DFT results

hexagonal La₂O₃, nitrogen dopant on an oxygen site (N_O), total spin moment of 2 μB in the +3 charge state and 1 μB in the +2 charge state / HISS (remark: one charge is never the lowest (negative U); this method missed its lab check) / charge-state transition level (3+/2+) referenced to the VBM 2.08 eV / charge-state transition level (3+/2+) under the CBM 3.81 eV
MgZnO₂ (space group Pmc2₁), rhodium dopant on a magnesium site (Rh_Mg), ordered alloy / HSE06 (remark: less sure for a partly filled d or f shell; the host's gap may be too narrow) / charge-state transition level (3+/2+) referenced to the VBM 0.48 eV / charge-state transition level (3+/2+) under the CBM 3.39 eV / charge-state transition level (2+/1+) referenced to the VBM 0.89 eV / charge-state transition level (2+/1+) under the CBM 2.97 eV / charge-state transition level (1+/0) referenced to the VBM 1.79 eV / donor ionization energy (1+/0) 2.08 eV
alpha-Al₂O₃, arsenic dopant on an aluminum site (As_Al), total spin moment of 1 μB in the -1 charge state and 0 μB in the -2 charge state / HISS (remark: this method missed its lab check) / charge-state transition level (1-/2-) referenced to the VBM 7.01 eV / charge-state transition level (1-/2-) under the CBM 2.44 eV
Si2CN4 (space group Aea2), Bi on C's site / HSE06 (remark: spin-orbit coupling matters here, and is left out; the carriers may be the host's own; a charge may not be stable; the host's gap may be too narrow; this method missed its lab check) / charge-state transition level (1-/2-) referenced to the VBM 4.69 eV / charge-state transition level (1-/2-) under the CBM 1.09 eV / charge-state transition level (2-/3-) referenced to the VBM 5.09 eV / charge-state transition level (2-/3-) under the CBM 0.70 eV
interstitial H inside the layer in free-standing monolayer GaS / dielectric-dependent range-separated hybrid r²SCAN (remark: one charge is never the lowest in HSE06 (negative U); such values missed their lab check) / charge-state transition level (1+/0) referenced to the VBM 2.63 eV / donor ionization energy (1+/0) 1.66 eV / absolute (+1/0) transition level (vacuum level = 0) -4.70 eV / acceptor ionization energy (0/1-) 2.21 eV / charge-state transition level (0/1-) under the CBM 2.08 eV / absolute (0/-1) transition level (vacuum level = 0) -5.13 eV
HfZrO₄ (space group Pc), zirconium–oxygen divacancy (V_Zr–V_O), O position, neighbour shell 2 Hf + 2 Zr averaging 2.19 Å, spin moment 0 μB at q = +2, 1 μB at q = +1, metastable at q = +1 / DD-r²SCAN / charge-state transition level (2+/1+) referenced to the VBM 1.62 eV / charge-state transition level (2+/1+) under the CBM 4.71 eV
interstitial O in non-crystalline Ga-Zn oxide of metal ratio Ga:Zn = 5:1, site where the 0 charge state forms a peroxide anion, each O coordinated to two Ga, at 1.94 and 2.03 Å for one O and 1.91 and 2.08 Å for the other / HSE06 (remark: a learned potential made the glass; not checked against measurements, and a related check on crystals missed; a single hole may be bound too weakly; one site in one model; a lower form of another sort isn't counted) / charge-state transition level (1-/2-) referenced to the VBM 0.92 eV
Si2N2O (space group Cmc21), B on Si's site, net spin 2 μB at charge +1 and 1 μB at charge 0 / r2SCAN (remark: one charge would lose its carrier to a band; this method missed its lab check) / charge-state transition level (1+/0) referenced to the VBM -0.18 eV / donor ionization energy (1+/0) 5.81 eV
wurtzite GaN (space group P6₃mc), magnesium-cadmium pair (Mg_Ga–Cd_Ga), most stable configuration of each charge state / HSE06 (remark: not checked against measurements) / acceptor ionization energy (0/1-) 0.42 eV / dε(0/-1)/dP, referenced to the VBM 0 meV/GPa / shift per unit pressure of the (0/-1) trap depth measured from the conduction band edge, EC − ET 39 meV/GPa
a vacancy of Mo beside O on Se's site in free-standing monolayer 2H-MoSe2 / HSE06 (remark: such values missed their lab check) / acceptor ionization energy (0/1-) 0.99 eV / charge-state transition level (0/1-) under the CBM 0.99 eV / absolute (0/-1) transition level (vacuum level = 0) -4.73 eV
an extra Rh atom in amorphous As2Se3, mean over cells' lowest sites / PBEsol on r²SCAN geometries (remark: not checked against measurements; a learned potential made the glass; the guest binds to a flaw of the glass in some cells) / charge-state transition level (3+/1+) referenced to the VBM 0.12 eV / charge-state transition level (1+/1-) referenced to the VBM 0.46 eV
substitutional Nb on the N site (Nb_N) in freestanding monolayer h-BN / rev-vdW-DF2 (remark: such values missed their lab check) / charge-state transition level (2+/1+) referenced to the VBM -1.94 eV / absolute (+2/+1) transition level (vacuum level = 0) -7.92 eV